GaGd4S9Sb in Aea2 by r²SCAN0 -> calculated minimum direct energy gap 4.12 eV; vs measured: band gap 2.41 eV (orthorhombic)
LiClO4 in Pnma by r²SCAN0 -> calculated minimum direct energy gap 9.96 eV
3C-silicon carbide in F-43m by r²SCAN+D4 -> calculated minimum direct energy gap 5.06 eV; vs measured: smallest direct gap 6.0 eV (3C, 298 K)
spinel zinc gallate in Fd-3m by PBE (remark: the highest polar mode's) -> frequency of the q = 0 transverse optical mode 516 cm⁻¹